DFT results

Crystal	Symmetry	System	Method	Remark	Result
baddeleyite-type hafnium oxide	-	(Cuᵢ–Ca_{Hf}) defect complex, charge 0, spin 1/2, about C1 symmetry, nucleus: Cu with 4 O at 1.90 to 1.94 Å, 1 Ca at 2.52 Å and 1 Hf at 2.58 Å, part of the defect and with the most spin	r²SCAN on HSE06 geometries	transition-metal guests' couplings missed their lab check; the orbital term is left out, and may be large	axial hyperfine parameter b of copper-63 (A∥ = a_iso + 2b) -230 MHz
initially bare Si(100), with buckled dimers (p(2×2)), then modified (added HCl: 6.8 per nm²)	-	recoil ejection of Si2HCl3 from the surface, kick along the outward normal to the group Si2HCl3 as a whole, which has 2 Si-Si bonds to the surface and whose Si lies 3.16 Å below the highest atom, 1.18 nm² cell at 0 K, one trajectory after a recoil of 23.22 eV	r²SCAN molecular dynamics	-	ΔE_pot(t = 9.87 fs) 0.79 eV; ΔE_pot(t = 20.24 fs) 2.19 eV; ΔE_pot(t = 30.69 fs) 3.50 eV; ΔE_pot(t = 41.23 fs) 4.69 eV; ΔE_pot(t = 51.91 fs) 5.64 eV; ΔE_pot(t = 64.59 fs) 6.39 eV
amorphous gallium-zinc oxide (1:1 Ga:Zn)	-	Ga atom (bonded to 5 O; to 4 O without the defect; 2.55 Å from the defect) at interstitial H (charge -1; as a hydroxyl; nearest metals Zn at 2.4 Å, Zn at 2.5 Å, Ga at 2.6 Å, Ga at 2.8 Å and Zn at 3.0 Å)	LAK on r²SCAN geometries	such values missed their lab check; a learned potential made the glass; metals trap two of the electrons; includes a lasting rearrangement of the glass	quadrupole interaction constant C_Q of the ⁷¹Ga nucleus 25.9 MHz
wurtzite ZnO	P63mc	Pd migration by the interstitial mechanism, path: the lowest for long-range travel, charge 0	r2SCAN	not checked against measurements	activation energy for migration 0.90 eV
isolated Cl adatom on the fully condensed, siloxane-capped α-quartz SiO₂(0001) surface	-	-	transition-state theory on PBEsol	the same calculation in r2SCAN+rVV10 missed its lab check on barriers; the prefactor is assumed, and may be tenfold off; only a scale, as the barrier is under 3 kT	single-path hopping rate in the most favorable direction at 250 °C 7.8e+11 s⁻¹; single-path hopping rate in the most favorable direction at 400 °C 1.8e+12 s⁻¹
amorphous gallium-zinc oxide (2:1 Ga:Zn)	-	O atom (bonded to 1 Ga and 2 Zn at 1.81 to 2.03 Å), defect-free, melt-quenched sample 6	LAK on r²SCAN geometries	such values missed their lab check; a learned potential made the glass	C_Q(¹⁷O) 3.79 MHz
Aurivillius-phase strontium bismuth tantalate	Cmc2₁, #36	Gd_{Ta} defect	r²SCAN with HSE06 band edges	a further charge may be stable	highest stable defect charge state 0.00 e; lowest stable charge state q -2 e
amorphous Ga₂O₃	-	Ga atom (bonded to 5 O; 2.42 Å from the defect) at interstitial H (charge -1; as a hydroxyl; nearest metals Ga at 2.4 Å, Ga at 2.4 Å, Ga at 2.9 Å, Ga at 3.3 Å and Ga at 3.4 Å)	r2SCAN	such values missed their lab check; a learned potential made the glass; metals trap two of the electrons; includes a lasting rearrangement of the glass	quadrupole interaction constant C_Q of the ⁷¹Ga nucleus -25.0 MHz; EFG tensor asymmetry 0.57